Calculated properties

| Formula | System | Method | Remark | Result |
|---|---|---|---|---|
| α-Al2O3(0001) originally bare, then O → 2 F substitution at 5.1 per nm² | recoil ejection of AlF from the surface, kick along the outward normal to the group AlF as a whole with ligands that it shared with its neighbours, which has 2 Al-O, 2 Al-F and 1 F-Al bonds to the surface and whose Al lies 1.70 Å below the highest atom, 1.37 nm² cell at 0 K | r2SCAN molecular dynamics | not checked against measurements; it passes close to another atom; a weaker kick sends it skimming sideways, and might free it in the end; the threshold for a recoil of one of its atoms alone could be quite different | threshold recoil energy at which the Al leaves as AlF2 15.5 eV |
| Cl-modified Si(100) (13.5 Cl atoms/nm² added to the clean p(2×2) buckled-dimer surface) | recoil ejection of SiCl3 from the surface, kick along the outward normal to the group SiCl3 as a whole, which has 1 Si-Si bond to the surface and whose Si lies 1.88 Å below the highest atom, 1.18 nm² cell at 0 K | r2SCAN molecular dynamics | this method missed its lab check on differences between elements' cohesive energies; may be off, as the trajectory didn't conserve energy well; the threshold for a recoil of one of its atoms alone could be quite different | threshold recoil energy at which the Si leaves as Si2Cl5 3.36 eV |
| amorphous HfO2 with 6.7 OH per nm², then modified (added HCl: 6.7 per nm²) | recoil ejection of H3O from the surface, kick along the outward normal to the group H3O as a whole, which has no covalent bonds to the surface and whose O lies 0.41 Å below the highest atom, 1.19 nm² cell at 0 K | r2SCAN molecular dynamics | not checked against measurements; it's an ion on the surface but leaves neutral, so this includes moving an electron; may be off, as the trajectory didn't conserve energy well; a learned potential made the glass; the threshold for a recoil of one of its atoms alone could be quite different | threshold recoil energy at which the O leaves as H2O 3.35 eV |
| bixbyite-structure In2O3(111) carrying 3.4 bridging F per square nanometre after fluorination | recoil ejection of F from the surface, kick along the outward normal to the F atom, which has 2 F-In bonds to the surface and is outermost, 1.78 nm² cell at 0 K | r2SCAN molecular dynamics | not checked against measurements; the fragment may still share charge with the slab where its flight was stopped | minimum recoil energy for ejection 5.11 eV; ratio of the threshold recoil energy T_th to the fixed-atom removal energy E_rem 0.98 |
| hydroxylated anatase TiO2(001), with 4.7 terminal OH per nm² | recoil ejection of H from the surface, kick along the outward normal to the H atom, which has 1 H-O bond to the surface and is outermost, 1.28 nm² cell at 0 K | r2SCAN molecular dynamics | not checked against measurements | minimum recoil energy for ejection 5.80 eV; ratio of the threshold recoil energy T_th to the fixed-atom removal energy E_rem 1.09 |
| (100)-oriented molybdenum with 7.6 × 10¹⁴ sulfur atoms/cm² added to its bare surface | recoil ejection of MoS from the surface, kick along the outward normal to the group MoS as a whole with ligands that it shared with its neighbours, which has 9 Mo-Mo, 3 Mo-S and 4 S-Mo bonds to the surface and whose Mo lies 1.25 Å below the highest atom, 0.79 nm² cell at 0 K | r2SCAN molecular dynamics | this method missed its lab check on differences between elements' cohesive energies; it probably has to squeeze past another atom; the threshold for a recoil of one of its atoms alone could be quite different | minimum recoil energy for ejection 9.80 eV; ratio of the threshold recoil energy T_th to the fixed-atom removal energy E_rem 1.07 |